Computed values

Within DFT (LDA), Cu on the Zn site in BeZnS₂ in Pna2₁ (sublattice concentration 1/8) (remark: doubtful: the moment doesn't fit the electron count, so bands are partly filled on this k-mesh) is found to have a net spin moment of the cell of 0.670 μB and a largest spin moment on one atom of 0.219 μB. Within r²SCAN+D3(BJ), Pd on the Cu site in AgCu₂PS₄ in Pmn2₁ (doped with 12.5% palladium) is found to have a net spin moment of the cell of 1 μB and a largest spin moment on one atom of 0.433 μB. Sn on the P site in BaNi₂P₂O₈ in R-3 (sublattice concentration 1/8) was studied in BEEF-vdW (remark: not the ground state), where its net spin moment of the cell equals 15 μB and its largest spin moment on one atom equals 1.597 μB. Te on the Br site in RbBrCl₂ in R-3m (sublattice concentration 1/12) was studied in DFT-r2SCAN, where its net spin moment of the cell equals 1 μB and its largest spin moment on one atom equals 0.419 μB. Fe substituting for Ni in NiSe2O5 in C2/c (1 in 4) was studied in DFT-PBEsol (remark: doubtful: the moment doesn't fit the electron count, so bands are partly filled on this k-mesh), where its net spin moment of the cell equals 2.219 μB and its largest spin moment on one atom equals 3.519 μB. Cu on the Fe site in K₂FeGeTe₄ in I-42m (sublattice concentration 1/4) was studied in DFT-PBEsol, where its net spin moment of the cell equals 13 μB and its largest spin moment on one atom equals 3.305 μB. Within DFT-PBEsol, Na on the vanadium site in tetragonal LaVO₄ in I4₁/amd (sublattice concentration 1/6) (remark: doubtful: two programs disagree under PBEsol) is found to have a net spin moment of the cell of 2 μB and a largest spin moment on one atom of 0.576 μB. Pb on the Bi site in MnBiNbO₅ in P1 (sublattice concentration 1/4) was studied in DFT-r2SCAN, where its net spin moment of the cell equals 1 μB and its largest spin moment on one atom equals 4.292 μB.